Simulation summary

## gas-phase reaction Ti2Br8 → 2 TiBr4
ωB97M(2)//PBE0-D3(BJ) results
remark: not checked against measurements
reaction enthalpy for dissociation at 298 K: 13.2 kJ mol⁻¹

## gas-phase reaction [AlMe2(NEt2)]2 → 2 AlMe2(NEt2)
r2SCAN-D4//PBE0-D3(BJ) results
remark: not checked against measurements
reaction enthalpy for dissociation at 298 K: 229.4 kJ mol⁻¹

## gas-phase reaction [LuF3]2 → 2 LuF3
CCSD(T)//PBE0-D3(BJ) results
remark: not checked against measurements
reaction enthalpy for dissociation at 298 K: 277.1 kJ mol⁻¹

## the gas-phase reaction [InH3]2 → 2 InH3
ωB97M(2)//PBE0-D3(BJ) results
remark: not checked against measurements
reaction enthalpy for dissociation at 298 K: 97.9 kJ mol⁻¹

## the gas-phase reaction [Y(iPr)3]2 → 2 Y(iPr)3
PBE0-D3(BJ) results
remark: not checked against measurements
reaction enthalpy for dissociation at 298 K: 198.6 kJ mol⁻¹
entropy of reaction at 298 K and 1 bar: 227 J/(mol K)

## the gas-phase reaction Sc2Cp4Cl2 → 2 ScCp2Cl
ωB97M(2)//PBE0-D3(BJ) results
remark: not checked against measurements
reaction enthalpy for dissociation at 298 K: 170.6 kJ mol⁻¹

## gas-phase reaction [InMe2(NMe2)]2 → 2 InMe2(NMe2)
ωB97M(2)//PBE0-D3(BJ) results
remark: not checked against measurements
reaction enthalpy for dissociation at 298 K: 207.6 kJ mol⁻¹

## gas-phase reaction [GaHMe2]2 → 2 GaHMe2
ωB97M-V//PBE0-D3(BJ) results
remark: not checked against measurements
reaction enthalpy for dissociation at 298 K: 91.5 kJ mol⁻¹
ΔG_rxn at 298 K and 1 bar: 37 kJ mol⁻¹
ΔG_rxn at 500 K and 1 bar: -1 kJ mol⁻¹
ΔG_rxn at 700 K and 1 bar: -39 kJ mol⁻¹

## gas-phase reaction [ZnMe(vinyl)]2 → 2 ZnMe(vinyl)
CCSD(T)//PBE0-D3(BJ) results
remark: not checked against measurements; the dimer is a loose pair
reaction enthalpy for dissociation at 298 K: 37.4 kJ mol⁻¹

## the gas-phase reaction [InF3]2 → 2 InF3
ωB97M(2)//PBE0-D3(BJ) results
reaction enthalpy for dissociation at 298 K: 199.4 kJ mol⁻¹

## gas-phase reaction [BCl2(OMe)]2 → 2 BCl2(OMe)
CCSD(T)//PBE0-D3(BJ) results
remark: not checked against measurements
reaction enthalpy for dissociation at 298 K: 40.2 kJ mol⁻¹

## the gas-phase reaction [Ga(OSiMe3)3]2 → 2 Ga(OSiMe3)3
ωB97M(2)//PBE0-D3(BJ) results
remark: not checked against measurements
reaction enthalpy for dissociation at 298 K: 234.2 kJ mol⁻¹

## gas-phase reaction [Ga(NH2)]2 → 2 Ga(NH2)
ωB97M-V//PBE0-D3(BJ) results
remark: not checked against measurements
reaction enthalpy for dissociation at 298 K: 78.2 kJ mol⁻¹
ΔG_rxn at 298 K and 1 bar: 29 kJ mol⁻¹
ΔG_rxn at 500 K and 1 bar: -4 kJ mol⁻¹
ΔG_rxn at 700 K and 1 bar: -36 kJ mol⁻¹

## the gas-phase reaction [GaH2(OH)]2 → 2 GaH2(OH)
PBE0-D3(BJ) results
remark: not checked against measurements
reaction enthalpy for dissociation at 298 K: 174.3 kJ mol⁻¹
entropy of reaction at 298 K and 1 bar: 182 J/(mol K)

## gas-phase reaction [Zn(SiMe3)2]2 → 2 Zn(SiMe3)2
PBE0-D3(BJ) results
remark: not checked against measurements; the dimer is a loose pair
reaction enthalpy for dissociation at 298 K: 76.9 kJ mol⁻¹
entropy of reaction at 298 K and 1 bar: 216 J/(mol K)

## gas-phase reaction Rh2Cl6 → 2 RhCl3
optB88-vdW//PBE0-D3(BJ) results
remark: not checked against measurements; a ground state's spin is unsure
reaction enthalpy for dissociation at 298 K: 154.2 kJ mol⁻¹

## the gas-phase reaction [Pb(OMe)2]2 → 2 Pb(OMe)2
ωB97M(2)//PBE0-D3(BJ) results
remark: not checked against measurements
reaction enthalpy for dissociation at 298 K: 174.1 kJ mol⁻¹

## the gas-phase reaction [Nb(OH)5]2 → 2 Nb(OH)5
ωB97M-V//PBE0-D3(BJ) results
remark: not checked against measurements
reaction enthalpy for dissociation at 298 K: 138.2 kJ mol⁻¹
ΔG_rxn at 298 K and 1 bar: 66 kJ mol⁻¹
ΔG_rxn at 500 K and 1 bar: 18 kJ mol⁻¹
ΔG_rxn at 700 K and 1 bar: -30 kJ mol⁻¹

## gas-phase reaction Mo2I8 → 2 MoI4
ωB97M-V//PBE0-D3(BJ) results
remark: not checked against measurements; a ground state's spin is unsure
reaction enthalpy for dissociation at 298 K: 50.6 kJ mol⁻¹

## gas-phase reaction Mo2O2Cl8 → 2 MoOCl4
optB88-vdW//PBE0-D3(BJ) results
remark: not checked against measurements
reaction enthalpy for dissociation at 298 K: 35.3 kJ mol⁻¹

## gas-phase reaction [B(vinyl)3]2 → 2 B(vinyl)3
ωB97M-V//PBE0-D3(BJ) results
remark: not checked against measurements; the dimer is a loose pair
reaction enthalpy for dissociation at 298 K: 18.5 kJ mol⁻¹
ΔG_rxn at 298 K and 1 bar: -26 kJ mol⁻¹
ΔG_rxn at 500 K and 1 bar: -59 kJ mol⁻¹
ΔG_rxn at 700 K and 1 bar: -92 kJ mol⁻¹

## the gas-phase reaction [Ca(OiPr)2]2 → 2 Ca(OiPr)2
PBE0-D3(BJ) results
remark: not checked against measurements
reaction enthalpy for dissociation at 298 K: 249.7 kJ mol⁻¹
entropy of reaction at 298 K and 1 bar: 241 J/(mol K)

## gas-phase reaction [Bi(OH)3]2 → 2 Bi(OH)3
ωB97M(2)//PBE0-D3(BJ) results
remark: not checked against measurements
reaction enthalpy for dissociation at 298 K: 88.7 kJ mol⁻¹

## the gas-phase reaction [VEt4]2 → 2 VEt4
ωB97M(2)//PBE0-D3(BJ) results
remark: not checked against measurements; a ground state's spin is unsure; a species has a lower, rearranged form; the dimer is a loose pair
reaction enthalpy for dissociation at 298 K: 14.0 kJ mol⁻¹

## gas-phase reaction [BMe2(SH)]2 → 2 BMe2(SH)
PBE0-D3(BJ) results
remark: not checked against measurements
reaction enthalpy for dissociation at 298 K: 34.0 kJ mol⁻¹
entropy of reaction at 298 K and 1 bar: 222 J/(mol K)

## gas-phase reaction [AlMe2(OiPr)]2 → 2 AlMe2(OiPr)
PBE0-D3(BJ) results
remark: not checked against measurements
reaction enthalpy for dissociation at 298 K: 252.7 kJ mol⁻¹
entropy of reaction at 298 K and 1 bar: 227 J/(mol K)

## gas-phase reaction [AlH2F]2 → 2 AlH2F
r2SCAN-D4//PBE0-D3(BJ) results
remark: not checked against measurements
reaction enthalpy for dissociation at 298 K: 188.3 kJ mol⁻¹

## gas-phase reaction [InH2(SMe)]2 → 2 InH2(SMe)
ωB97M(2)//PBE0-D3(BJ) results
remark: not checked against measurements
reaction enthalpy for dissociation at 298 K: 163.6 kJ mol⁻¹

## gas-phase reaction [Y(SiH3)3]2 → 2 Y(SiH3)3
PBE0-D3(BJ) results
remark: not checked against measurements
reaction enthalpy for dissociation at 298 K: 374.3 kJ mol⁻¹
entropy of reaction at 298 K and 1 bar: 280 J/(mol K)

## gas-phase reaction [Sn(OMe)4]2 → 2 Sn(OMe)4
r2SCAN-D4//PBE0-D3(BJ) results
remark: not checked against measurements
reaction enthalpy for dissociation at 298 K: 150.9 kJ mol⁻¹

## gas-phase reaction [AlMe2(OAc)]2 → 2 AlMe2(OAc)
PBE0-D3(BJ) results
remark: not checked against measurements
reaction enthalpy for dissociation at 298 K: 121.1 kJ mol⁻¹
entropy of reaction at 298 K and 1 bar: 180 J/(mol K)

## gas-phase reaction [Ag(OMe)]2 → 2 Ag(OMe)
ωB97M-V//PBE0-D3(BJ) in PySCF results
remark: not checked against measurements
reaction enthalpy for dissociation at 298 K: 181.1 kJ mol⁻¹